Calculated properties

Ta6Ru5Rh (C2/m) by vdW-DF3-opt1 (remark: doubtful: it includes the strain energy of another functional's geometry) => enthalpy of formation -0.37 eV/atom
ordered Hf$_{0.5}$Ti$_{0.5}$Te (P-62m) by rev-vdW-DF2 (remark: doubtful: it includes the strain energy of another functional's geometry) => enthalpy of formation -0.61 eV/atom
As$_3$PS$_2$Te$_4$ (Cm) by DFT-LDA => enthalpy of formation -0.07 eV/atom
ordered In$_{0.8}$Al$_{0.2}$N (I-4m2) by MACE-MPA-0 (machine-learned potential) => enthalpy of formation -0.21 eV/atom